DFT results

Al₅GaPAs₂Sb₃ (space group Cm) by r2SCAN meta-GGA → effective mass of electrons 0.14 m0
AgHS (space group Aem2) by HISS → effective mass of electrons 0.57 m0
La₂SeF₂Cl₂ (space group R3̄m), ultrathin sheet, layer number N = 1 by r²SCAN+D3(BJ) → effective mass of electrons 0.86 m0
ordered PbS₀.₈Se₀.₂ (space group I4/m) by AM05 → effective mass of electrons 0.14 m0
In₂S₃ (indium sulfide) (space group Pbam), ultrathin sheet, layer number N = 1 by r²SCAN+D3(BJ) (remark: doubtful) → effective mass of electrons 0.61 m0
SiBiTe₃ (space group R3̄), ultrathin sheet, 2-layer by DFT-LDA → effective mass of electrons 0.11 m0
PbCdBr₂I₂ (space group C2/m), ultrathin sheet, layer number N = 1 by PBEsol+D3(BJ) (remark: doubtful) → effective mass of electrons 1.73 m0
melilite-type Sr₂CdGe₂OS₆ by DFT (PBEsol) → effective mass of electrons 0.25 m0
Y₄Cu₄O₄Se₃S (space group I4mm) by r2SCAN meta-GGA → effective mass of electrons 0.30 m0
YBiO₂Se (space group Cmcm) by SG4 → effective mass of electrons 0.55 m0
GaAl₃As₂PBi (space group Cm) by r2SCAN meta-GGA → effective mass of electrons 0.16 m0
potassium manganese iodide K₂MnI₅ (space group I4mm) by DFT (PBEsol) (remark: doubtful) → effective mass of electrons 0.75 m0